Calculated properties

| crystal | space group | system | theory | remark | max. atomic spin moment m_s [μB] |
|---|---|---|---|---|---|
| NaCuMnSe2 | Cm | - | DFT (r2SCAN) | - | 4.168 |
| MgSc2MnO6 | R-3 | - | SOGGA | - | 2.700 |
| (11-20) MnPbTeO6 surface | P312 | film 10.2 angstroms in thickness | DFT (PBEsol) | not the ground state | 2.449 |
| Ce2SeF4 | R-3m | - | DFT (PBEsol) | - | 0.909 |